First-principles data

At the r2SCAN+rVV10 level, hexagonal BN (space group P-6m2) shows a m_e* (DOS) of 4.1 m_e, an effective conduction band density of states (300 K) of 2.1e+20 cm⁻³, an energy separation to the next conduction band of 0.64 eV, an effective mass of a hole (m*_h) of 1.9 m_e, a m_dh* of 7.3 m_e and a hole effective density of states (Nv) at 300 K of 4.9e+20 cm⁻³.